Compound & Space group & Functional & Bulk modulus [GPa] \\
\hline
CeRuAsO & P4/nmm, No. 129 & PBEsol & 120 \\